Relaxed structures from a DFT study of an O vacancy near the interface of amorphous SiO2 on β-Ga2O3(-201)

They can include metastable forms and reference structures, such as a clean host or a free molecule. Learned potentials proposed many of the starting structures, and made any amorphous part.

A periodic cell (Ga60O155Si33), relaxed in r2SCAN:
248
Lattice="10.5862 0 0 0.3246 10.5813 0 0 0 27.0751" pbc="T T T"
Ga 4.139 6.866 0.339
Ga 7.994 0.569 0.413
Ga 10.294 2.865 0.644
Ga 1.793 4.759 0.688
O 3.545 5.178 0.848
O 9.8 1.085 0.855
O 9 6.489 1.049
O 5.832 7.218 0.981
O 8.037 9.397 0.976
O 1.456 3.023 1.124
O 2.08 0.329 1.244
O 10.772 8.867 1.293
O 3.054 8.009 1.424
O 6.964 1.633 1.462
O 4.14 2.385 1.506
O 6.32 4.489 1.49
O 5.125 10.143 1.532
O 9.108 3.824 1.595
Ga 6.379 8.861 1.563
O 0.878 5.953 1.717
Ga 4.58 4.101 2.226
Ga 0.171 0.073 2.294
Ga 7.465 3.245 2.327
Ga 9.031 8.46 2.332
Ga 5.331 1.204 2.377
Ga 2.494 2.098 2.422
Ga 6.613 6.126 2.369
Ga 1.49 7.545 2.44
Ga 9.723 5.441 2.528
Ga 3.56 9.61 2.461
O 7.26 7.947 3.049
O 0.804 1.526 3.329
O 9.559 10.051 3.312
O 2.999 3.685 3.418
O 5.103 5.668 3.43
O 10.084 7.27 3.424
O 1.73 9.319 3.352
O 3.491 0.757 3.498
O 5.8 2.862 3.482
O 7.988 5.264 3.459
O 6.354 0.018 3.667
O 8.532 2.271 3.695
O 4.621 8.569 3.711
O 0.147 4.38 3.763
O 2.342 6.556 3.82
Ga 8.009 0.587 4.162
Ga 10.236 2.677 4.202
Ga 1.865 4.832 4.234
Ga 4.08 6.909 4.257
Ga 6.216 9.04 4.639
Ga 1.555 9.421 5.227
Ga 3.432 0.931 5.33
Ga 5.605 3.087 5.272
Ga 7.798 5.203 5.289
Ga 9.97 7.305 5.279
O 5.127 1.395 5.895
O 7.286 3.55 5.902
O 9.472 5.652 5.913
O 1.045 7.778 5.884
O 3.245 9.82 5.867
O 0.085 0.046 6.027
O 6.588 6.369 6.035
O 8.79 8.513 6.008
O 7.896 0.732 6.069
O 2.281 2.133 6.108
O 10.111 2.815 6.087
O 4.441 4.241 6.099
O 1.687 4.912 6.11
O 3.848 7.038 6.122
Ga 7.201 7.936 7
Ga 9.412 10.054 7.015
Ga 0.715 1.565 7.096
Ga 8.341 2.478 7.075
Ga 2.9 3.667 7.131
Ga 10.52 4.546 7.112
Ga 5.051 5.787 7.087
Ga 2.074 6.646 7.086
Ga 6.134 0.48 7.2
Ga 4.136 8.78 7.191
O 5.451 7.615 8.046
O 7.551 9.685 8.024
O 9.51 1.224 8.093
O 3.28 5.416 8.128
O 0.533 6.082 8.143
O 4.869 10.354 8.063
O 6.814 1.924 8.236
O 1.116 3.314 8.169
O 8.965 3.964 8.187
O 2.644 8.178 8.164
O 1.721 0.477 8.327
O 6.09 4.753 8.337
O 8.225 6.85 8.271
O 10.387 8.974 8.267
O 3.944 2.604 8.382
Ga 9.921 7.287 8.813
Ga 7.781 5.176 8.895
Ga 1.482 9.405 8.878
Ga 3.391 0.942 8.979
Ga 5.596 3.107 8.995
Ga 9.328 1.359 9.934
Ga 5.264 7.692 9.934
Ga 7.405 9.83 9.925
Ga 0.947 3.434 10.043
Ga 3.115 5.544 9.98
O 6.982 8.107 10.393
O 9.124 10.26 10.39
O 4.813 5.996 10.462
O 0.402 1.778 10.582
O 2.63 3.89 10.614
O 9.806 7.319 10.675
O 4.168 8.941 10.652
O 1.299 9.443 10.707
O 5.955 0.39 10.79
O 3.143 1.154 10.787
O 5.597 3.264 10.845
O 7.655 5.218 10.776
O 2.013 6.787 10.762
O 10.35 4.584 10.935
O 8.3 2.304 11.268
Ga 7.97 7.051 11.598
Ga 10.199 9.184 11.602
Ga 0.48 6.195 11.69
Ga 2.686 8.38 11.735
Ga 5.725 4.948 11.809
Ga 1.474 0.707 11.903
Ga 4.652 10.468 11.946
Ga 6.413 1.853 11.975
Ga 3.538 2.819 12.016
Ga 8.758 4.152 11.986
O 8.632 8.66 12.459
O 10.362 0.177 12.643
O 6.362 6.496 12.625
O 2.932 10.012 12.685
O 4.752 1.599 12.787
O 4.187 4.442 12.845
O 0.679 7.87 12.825
Ga 9.112 1.422 12.939
O 1.919 2.317 12.925
O 8.959 5.962 12.946
O 1.413 5.169 13.009
O 3.644 7.299 12.991
O 6.963 3.705 13.17
O 5.689 9.388 13.166
O 7.463 0.757 13.338
O 9.675 3.116 13.351
Ga 7.465 9.525 13.538
Ga 3.081 5.708 13.603
Ga 0.835 3.552 13.734
Ga 5.372 7.654 13.713
Si 8.395 6.588 14.421
Si 0.542 7.896 14.459
O 7.366 7.865 14.529
Si 6.966 3.88 14.828
O 0.854 9.395 14.938
O 9.761 7.238 15.045
O 1.651 6.871 15.052
O 7.774 5.268 15.164
O 0.724 4.201 15.446
O 4.805 7.253 15.393
O 7.634 2.558 15.511
O 5.476 3.979 15.501
O 9.229 0.398 15.605
O 3.126 5.166 15.65
Si 1.488 5.508 15.95
Si 0.461 10.452 16.09
O 1.113 1.161 16.289
Si 8.074 1.272 16.382
O 3.202 2.8 16.425
Si 4.155 4.099 16.408
Si 4.826 8.044 16.759
O 3.881 9.389 16.833
O 6.825 0.358 16.878
O 6.352 8.49 17.151
Si 2.081 2.02 17.298
O 0.931 5.954 17.371
O 0.485 9.564 17.429
O 8.871 1.723 17.704
O 4.453 4.578 17.932
O 4.209 7.148 17.982
Si 6.724 9.807 18.002
O 2.981 1.066 18.217
O 8.038 4.141 18.163
O 1.256 2.964 18.332
Si 3.782 10.124 18.289
Si 10.725 6.284 18.749
O 9.104 6.427 18.671
Si 4.833 5.918 18.808
O 6.435 6.141 18.797
O 5.336 10.152 18.825
Si 8.397 2.73 18.857
Si 0.97 9.218 18.935
O 7.972 9.549 19.015
Si 7.86 5.47 19.079
O 2.561 9.442 19.137
O 0.707 7.673 19.293
O 7.03 2.19 19.553
Si 0.572 3.459 19.73
O 0.496 5.073 19.738
O 9.663 2.846 19.849
O 10.534 10.117 19.83
O 4.269 5.907 20.325
Si 8.987 9.813 20.265
O 7.867 4.981 20.62
O 8.1 0.472 21.11
Si 6.921 1.558 21.056
O 1.341 3.074 21.074
O 5.484 0.863 21.304
O 9.081 8.573 21.306
O 3.301 10.277 21.72
Si 4.365 5.595 21.935
Si 7.277 4.363 22.005
O 3.518 2.307 22.104
O 7.307 2.745 22.074
O 5.71 4.725 22.147
Si 4.11 0.824 22.162
Si 2.312 3.338 22.334
O 3.004 4.799 22.335
O 0.868 8.796 22.526
Si 9.807 8.672 22.764
Si 2.148 9.779 22.818
O 4.498 6.871 22.926
O 8.251 4.937 23.145
O 1.175 0.591 23.289
O 9.274 10.021 23.509
O 9.305 7.358 23.567
O 4.479 0.564 23.713
O 1.481 3.085 23.728
O 3.04 9.192 24.026
Si 8.263 6.226 24.125
O 6.726 6.642 24.264
Si 0.934 1.71 24.408
Si 5.22 7.202 24.378
O 5.531 8.793 24.565
Si 4.385 9.899 24.641
O 9.945 1.589 24.782
Si 9.001 0.235 24.92
O 8.74 5.776 25.583
O 4.298 6.733 25.604
O 7.688 0.724 25.691
O 1.7 1.406 25.818
O 9.911 9.665 25.924
O 4.085 10.428 26.14
O 0.249 7.208 26.316
O 1.794 9.364 26.353
Si 2.269 0.147 26.691
O 0.15 4.612 26.708
Si 0.367 8.758 26.715
Si 9.802 6.011 26.755

A periodic cell (Ga60O155Si33, charge +1, net moment 1 μB), relaxed in r2SCAN:
248
Lattice="10.5862 0 0 0.3246 10.5813 0 0 0 27.0751" pbc="T T T"
Ga 4.118 6.833 0.3
Ga 8.016 0.586 0.383
Ga 10.288 2.881 0.633
Ga 1.783 4.757 0.691
O 9.804 1.101 0.857
O 3.537 5.161 0.857
O 5.84 7.164 0.899
O 8.074 9.387 0.893
O 1.445 3.026 1.138
O 9.004 6.521 1.051
O 2.096 0.327 1.243
Ga 6.401 8.828 1.323
O 10.79 8.876 1.275
O 3.081 7.989 1.428
O 6.973 1.607 1.464
O 4.141 2.364 1.498
O 6.314 4.457 1.476
O 5.162 10.102 1.541
O 9.099 3.837 1.595
O 0.875 5.959 1.724
Ga 4.574 4.08 2.22
Ga 0.175 0.073 2.282
Ga 7.467 3.224 2.322
Ga 6.606 6.096 2.321
Ga 9.067 8.441 2.252
Ga 5.335 1.192 2.368
Ga 2.494 2.082 2.414
Ga 1.51 7.539 2.441
Ga 3.567 9.598 2.446
Ga 9.72 5.447 2.534
O 7.25 7.955 2.936
O 0.814 1.51 3.336
O 1.74 9.305 3.347
O 9.548 10.038 3.278
O 3.004 3.669 3.417
O 5.111 5.671 3.413
O 10.063 7.276 3.424
O 3.513 0.734 3.488
O 5.804 2.85 3.477
O 7.975 5.296 3.455
O 6.374 0.045 3.694
O 8.541 2.272 3.696
O 4.604 8.548 3.741
O 0.142 4.381 3.764
O 2.343 6.544 3.829
Ga 8.043 0.588 4.172
Ga 10.249 2.673 4.198
Ga 1.865 4.817 4.228
Ga 4.077 6.877 4.276
Ga 6.318 8.939 4.325
Ga 1.552 9.409 5.223
Ga 3.441 0.912 5.324
Ga 5.608 3.081 5.268
Ga 7.782 5.225 5.287
Ga 9.938 7.315 5.277
O 5.136 1.383 5.892
O 7.284 3.569 5.901
O 9.456 5.66 5.922
O 1.018 7.772 5.883
O 3.246 9.802 5.867
O 0.069 0.031 6.015
O 6.587 6.445 6.029
O 8.699 8.509 5.996
O 7.888 0.731 6.076
O 2.286 2.118 6.097
O 10.112 2.808 6.081
O 4.448 4.247 6.088
O 1.688 4.902 6.104
O 3.844 7.043 6.136
Ga 9.399 10.054 7.019
Ga 0.715 1.556 7.092
Ga 8.347 2.478 7.071
Ga 2.901 3.657 7.126
Ga 10.521 4.534 7.107
Ga 5.043 5.788 7.096
Ga 2.064 6.631 7.081
Ga 6.123 0.521 7.239
Ga 7.273 7.851 7.164
Ga 4.085 8.781 7.233
O 5.463 7.638 8.039
O 7.513 9.663 8.009
O 4.857 10.354 8.043
O 9.505 1.207 8.091
O 3.288 5.41 8.125
O 0.548 6.054 8.147
O 6.82 1.944 8.247
O 1.122 3.3 8.162
O 8.98 3.938 8.191
O 2.609 8.161 8.176
O 10.371 8.942 8.243
O 1.722 0.459 8.308
O 6.111 4.759 8.323
O 8.28 6.786 8.325
O 3.954 2.593 8.366
Ga 7.8 5.119 8.942
Ga 9.973 7.258 8.86
Ga 1.453 9.408 8.883
Ga 3.38 0.943 8.983
Ga 5.586 3.124 9.006
Ga 9.325 1.354 9.945
Ga 7.404 9.819 9.947
Ga 0.943 3.431 10.046
Ga 3.109 5.54 9.986
Ga 5.262 7.682 9.959
O 4.818 5.978 10.445
O 6.994 8.083 10.363
O 9.131 10.24 10.359
O 0.409 1.767 10.565
O 2.634 3.879 10.603
O 4.159 8.938 10.638
O 9.813 7.312 10.699
O 1.286 9.436 10.704
O 5.949 0.39 10.775
O 3.139 1.149 10.784
O 5.602 3.266 10.846
O 7.657 5.202 10.799
O 2 6.781 10.757
O 10.345 4.579 10.938
O 8.302 2.293 11.279
Ga 7.966 7.047 11.615
Ga 10.195 9.181 11.615
Ga 0.483 6.183 11.718
Ga 2.677 8.374 11.735
Ga 5.722 4.942 11.828
Ga 1.467 0.709 11.907
Ga 4.644 10.47 11.949
Ga 6.416 1.849 11.973
Ga 3.531 2.824 12.03
Ga 8.758 4.143 12.014
O 8.61 8.673 12.443
O 10.353 0.178 12.634
O 6.352 6.508 12.609
O 2.925 10.008 12.677
O 4.751 1.599 12.778
O 4.181 4.445 12.847
O 0.681 7.873 12.832
O 1.915 2.313 12.924
Ga 9.108 1.415 12.983
O 1.423 5.156 13.014
O 8.963 5.967 12.957
O 3.643 7.291 12.976
O 5.688 9.385 13.149
O 6.969 3.715 13.172
O 7.452 0.754 13.34
O 9.681 3.111 13.366
Ga 3.082 5.713 13.633
Ga 7.459 9.524 13.556
Ga 5.364 7.657 13.712
Ga 0.842 3.547 13.757
Si 8.405 6.592 14.438
Si 0.551 7.904 14.469
O 7.367 7.863 14.525
Si 6.972 3.884 14.837
O 0.869 9.404 14.936
O 1.656 6.867 15.049
O 9.766 7.255 15.053
O 7.782 5.271 15.171
O 4.799 7.253 15.385
O 7.641 2.559 15.507
O 5.48 3.987 15.495
O 0.725 4.207 15.459
O 9.245 0.414 15.584
O 3.131 5.169 15.65
Si 1.493 5.511 15.964
Si 0.472 10.461 16.091
O 1.124 1.168 16.289
Si 8.088 1.275 16.381
O 3.208 2.802 16.41
Si 4.163 4.098 16.41
Si 4.83 8.045 16.755
O 3.886 9.388 16.827
O 6.844 0.352 16.867
O 6.36 8.488 17.132
Si 2.096 2.024 17.298
O 0.941 5.966 17.38
O 0.486 9.567 17.426
O 8.892 1.726 17.696
O 4.461 4.576 17.931
O 4.22 7.145 17.976
Si 6.736 9.801 17.992
O 3.005 1.073 18.208
O 8.072 4.148 18.16
O 1.278 2.974 18.33
Si 3.793 10.128 18.283
O 9.117 6.438 18.681
Si 4.846 5.917 18.804
O 6.448 6.136 18.788
Si 10.738 6.292 18.762
O 5.349 10.146 18.814
Si 8.425 2.734 18.853
Si 0.977 9.227 18.934
O 7.984 9.541 19.003
Si 7.876 5.473 19.079
O 2.568 9.456 19.131
O 0.722 7.682 19.301
O 7.053 2.199 19.54
Si 0.595 3.463 19.732
O 0.511 5.077 19.745
O 9.689 2.843 19.849
O 10.539 10.125 19.828
O 4.282 5.909 20.32
Si 8.991 9.812 20.258
O 7.878 4.984 20.62
Si 6.926 1.565 21.04
O 8.091 0.464 21.104
O 1.376 3.071 21.068
O 5.477 0.889 21.27
O 9.093 8.571 21.299
O 3.304 10.293 21.724
Si 4.376 5.602 21.929
Si 7.285 4.364 22.001
O 7.313 2.747 22.066
Si 4.127 0.828 22.159
O 3.531 2.309 22.168
O 5.721 4.736 22.151
Si 2.326 3.349 22.342
O 3.016 4.81 22.338
O 0.877 8.802 22.536
Si 9.815 8.674 22.755
Si 2.157 9.789 22.82
O 4.507 6.888 22.914
O 8.258 4.937 23.148
O 1.181 0.595 23.306
O 9.28 10.027 23.495
O 9.302 7.369 23.572
O 4.549 0.523 23.691
O 1.476 3.105 23.731
O 3.056 9.205 24.028
Si 8.261 6.23 24.117
O 6.721 6.634 24.271
Si 0.931 1.729 24.403
Si 5.212 7.185 24.376
Si 4.404 9.901 24.643
O 5.524 8.765 24.65
O 9.939 1.616 24.769
Si 9.013 0.252 24.893
O 8.733 5.793 25.588
O 4.265 6.679 25.576
O 7.694 0.722 25.673
O 1.678 1.418 25.83
O 9.958 9.7 25.904
O 4.101 10.473 26.132
O 0.258 7.218 26.312
O 1.837 9.357 26.361
Si 2.28 0.164 26.68
O 0.143 4.624 26.717
Si 9.802 6.03 26.745
Si 0.394 8.772 26.69

A periodic cell (Ga60O155Si33, charge +2), relaxed in r2SCAN:
248
Lattice="10.5862 0 0 0.3246 10.5813 0 0 0 27.0751" pbc="T T T"
Ga 6.184 8.876 0.154
Ga 7.966 0.592 0.359
Ga 4.013 6.772 0.362
Ga 10.254 2.857 0.622
Ga 1.743 4.712 0.708
O 7.867 9.361 0.717
O 9.749 1.079 0.824
O 5.753 7.231 0.818
O 3.489 5.104 0.887
O 8.996 6.546 1.034
O 2.07 0.337 1.246
O 1.383 3.009 1.202
O 10.702 8.906 1.223
O 6.927 1.657 1.395
O 6.282 4.483 1.431
O 2.935 7.975 1.369
O 4.092 2.356 1.478
O 9.071 3.846 1.547
O 5.241 9.909 1.485
O 0.812 5.941 1.681
Ga 8.96 8.341 2.093
Ga 4.557 4.083 2.238
Ga 0.035 0.043 2.311
Ga 5.318 1.252 2.325
Ga 7.45 3.264 2.325
Ga 6.604 6.119 2.254
Ga 2.451 2.064 2.446
Ga 3.41 9.582 2.376
Ga 1.401 7.498 2.494
Ga 9.695 5.414 2.552
O 7.343 7.768 2.928
Ga 6.104 9.067 3.043
O 9.361 9.983 3.155
O 0.747 1.456 3.338
O 5.086 5.729 3.336
O 1.635 9.292 3.33
O 3.487 0.691 3.433
O 2.996 3.635 3.436
O 7.944 5.187 3.428
O 10.062 7.261 3.387
O 5.771 2.894 3.453
O 6.258 0.115 3.646
O 8.504 2.21 3.651
O 0.135 4.333 3.742
O 4.479 8.581 3.676
O 2.337 6.503 3.798
Ga 7.955 0.539 4.168
Ga 10.195 2.641 4.2
Ga 1.849 4.786 4.241
Ga 4.066 6.895 4.272
Ga 1.517 9.397 5.231
Ga 3.429 0.881 5.293
Ga 5.582 3.076 5.266
Ga 7.745 5.226 5.273
Ga 9.886 7.324 5.252
O 0.986 7.749 5.849
O 3.221 9.779 5.84
O 5.116 1.371 5.861
O 7.264 3.555 5.877
O 9.431 5.652 5.886
O 0.02 0.02 5.989
O 6.566 6.448 6.031
O 8.656 8.496 6.007
O 7.835 0.706 6.054
O 2.268 2.096 6.066
O 10.078 2.795 6.072
O 4.423 4.253 6.067
O 1.664 4.888 6.1
O 3.827 7.052 6.118
Ga 9.357 10.037 7.018
Ga 0.689 1.545 7.077
Ga 8.318 2.472 7.067
Ga 2.879 3.643 7.116
Ga 10.49 4.529 7.099
Ga 5.026 5.787 7.093
Ga 2.034 6.62 7.072
Ga 6.092 0.531 7.243
Ga 7.285 7.804 7.192
Ga 4.041 8.773 7.24
O 5.447 7.644 8.023
O 7.474 9.651 7.994
O 4.822 10.353 8.006
O 9.47 1.192 8.076
O 1.104 3.285 8.145
O 3.274 5.411 8.111
O 0.528 6.038 8.135
O 6.793 1.948 8.235
O 8.959 3.925 8.18
O 2.567 8.151 8.163
O 10.349 8.925 8.229
O 1.7 0.443 8.282
O 3.94 2.582 8.344
O 6.097 4.75 8.315
O 8.284 6.751 8.339
Ga 9.97 7.244 8.874
Ga 1.42 9.404 8.885
Ga 3.35 0.939 8.972
Ga 5.559 3.126 9.012
Ga 7.783 5.093 8.961
Ga 9.314 1.348 9.943
Ga 7.4 9.807 9.947
Ga 0.935 3.427 10.041
Ga 3.101 5.537 9.982
Ga 5.257 7.673 9.959
O 6.994 8.065 10.345
O 9.129 10.228 10.341
O 4.814 5.968 10.437
O 0.404 1.757 10.545
O 2.632 3.87 10.587
O 4.149 8.93 10.626
O 9.812 7.309 10.706
O 1.278 9.432 10.702
O 5.947 0.383 10.767
O 3.132 1.141 10.77
O 5.595 3.263 10.85
O 7.648 5.191 10.811
O 1.994 6.776 10.758
O 10.339 4.575 10.934
O 8.298 2.286 11.284
Ga 7.958 7.046 11.622
Ga 10.19 9.178 11.618
Ga 0.476 6.178 11.728
Ga 2.673 8.367 11.739
Ga 5.719 4.941 11.838
Ga 1.462 0.706 11.902
Ga 4.641 10.464 11.943
Ga 6.418 1.838 11.972
Ga 3.53 2.823 12.028
Ga 8.756 4.139 12.028
O 8.596 8.681 12.43
O 10.349 0.176 12.631
O 6.345 6.511 12.61
O 2.923 10.005 12.669
O 4.749 1.593 12.768
O 0.689 7.878 12.838
O 1.911 2.31 12.912
O 4.177 4.442 12.852
Ga 9.11 1.414 12.999
O 1.423 5.151 13.016
O 8.972 5.977 12.958
O 3.644 7.29 12.987
O 5.686 9.381 13.143
O 6.985 3.722 13.189
O 7.453 0.756 13.353
O 9.69 3.109 13.372
Ga 3.079 5.712 13.641
Ga 7.455 9.526 13.559
Ga 5.364 7.658 13.726
Ga 0.85 3.543 13.766
Si 8.426 6.605 14.444
Si 0.574 7.912 14.478
O 7.375 7.866 14.524
Si 7.008 3.897 14.855
O 0.907 9.405 14.953
O 1.666 6.856 15.053
O 9.78 7.279 15.057
O 7.823 5.282 15.184
O 4.818 7.276 15.412
O 7.685 2.578 15.534
O 5.525 4.023 15.525
O 0.765 4.198 15.472
O 9.307 0.442 15.61
O 3.161 5.187 15.686
Si 1.519 5.509 15.985
Si 0.534 10.473 16.107
O 1.2 1.172 16.295
Si 8.153 1.303 16.412
O 3.284 2.815 16.425
Si 4.21 4.131 16.442
Si 4.876 8.064 16.782
O 6.914 0.378 16.907
O 3.932 9.406 16.866
O 6.41 8.508 17.141
Si 2.168 2.034 17.3
O 0.961 5.966 17.4
O 0.56 9.591 17.451
O 8.972 1.756 17.721
O 4.503 4.608 17.973
O 4.292 7.175 18.028
Si 6.795 9.813 18.007
O 3.071 1.098 18.233
O 8.188 4.182 18.221
O 1.348 2.998 18.32
Si 3.856 10.152 18.316
Si 0.228 6.303 18.81
O 9.193 6.468 18.783
O 5.415 10.162 18.844
Si 8.54 2.759 18.893
Si 4.905 5.941 18.853
O 6.511 6.135 18.853
Si 1.047 9.249 18.96
O 8.044 9.532 19.015
Si 7.95 5.494 19.144
O 2.633 9.497 19.185
O 0.818 7.697 19.324
O 7.157 2.238 19.578
Si 0.718 3.47 19.746
O 0.622 5.085 19.789
O 9.809 2.849 19.896
O 10.593 10.139 19.853
Si 9.045 9.811 20.265
O 4.344 5.954 20.387
O 7.94 4.998 20.688
O 1.591 3.043 21.031
O 8.099 0.437 21.127
Si 6.986 1.59 21.059
O 5.493 0.992 21.276
O 9.184 8.556 21.295
O 3.363 10.308 21.821
Si 7.323 4.372 22.047
Si 4.43 5.628 21.989
O 7.373 2.755 22.113
Si 4.224 0.805 22.249
O 5.762 4.75 22.216
Si 2.393 3.336 22.402
O 3.093 4.8 22.412
O 3.575 2.249 22.506
O 0.957 8.804 22.615
Si 9.88 8.672 22.755
Si 2.247 9.763 22.916
O 4.588 6.913 23.021
O 8.218 4.981 23.236
O 1.309 0.533 23.528
O 9.29 10.019 23.456
O 9.366 7.376 23.586
O 4.825 0.278 23.681
O 1.388 3.124 23.695
O 3.218 9.122 24.078
Si 8.298 6.29 24.161
Si 0.873 1.775 24.432
O 6.789 6.852 24.372
Si 5.214 7.121 24.526
O 9.87 1.614 24.706
Si 4.441 9.935 24.771
Si 8.976 0.235 24.854
O 5.468 8.748 25.32
O 7.634 0.667 25.628
O 8.753 5.841 25.625
O 4.232 6.526 25.624
O 1.526 1.583 25.933
O 9.921 9.678 25.857
O 3.698 0.151 26.112
O 0.31 7.233 26.31
O 1.804 9.472 26.307
Si 2.183 0.299 26.686
O 0.152 4.608 26.686
Si 0.391 8.802 26.66
Si 9.857 6.041 26.76
